| compound | functional | number of 3d electrons per copper atom in filled states | Cu 3d-band center vs. VBM (occupied states) [eV] | number of 3d electrons per zinc atom in filled states | Zn 3d-band center vs. VBM (occupied states) [eV] | number of 3p electrons per silicon atom in filled states | number of 3p electrons per sulfur atom in filled states |
|---|---|---|---|---|---|---|---|
| wurtz-kesterite copper zinc silicon sulfide | r2SCAN meta-GGA | 9.8 | -1.62 | 10 | -7.32 | 2.2 | 4.9 |